Computed values

Formula  Symmetry  Method  Result
C6H11Cd2Cl5N2O3  P-1  r2SCAN+rVV10  bulk/shear modulus ratio 2.37; P-wave velocity VP 3.33 km s⁻¹; transverse speed of sound 1.73 km s⁻¹; average speed of sound 1.94 km s⁻¹; ΘD 247 K; minimal lattice thermal conductivity (k_min) 0.70 W/(m K)
Ca2EuAsCl3  P4/mmm  r2SCAN+rVV10  partial DOS of Ca 3d states at EF per eV and Ca atom 0.002; partial DOS of Eu 5d states at EF per eV and Eu atom 0.004; partial DOS of Eu 4f states at EF per eV and Eu atom 0.12; partial DOS of As 4s states at EF per eV and As atom 0.00; partial DOS of As 4p states at EF per eV and As atom 0.004; partial DOS of Cl 3p states at EF per eV and Cl atom 0.00
La2Pd3GaSn4  P-4m2  r2SCAN meta-GGA  density of states at the Fermi energy 0.38 per eV per atom
WCoNiRu  Pmmm  r2SCAN meta-GGA  reflectivity at 450 nm 64 %; reflectivity at 550 nm 64 %; reflectivity at 633 nm 66 %; reflectivity at 650 nm 66 %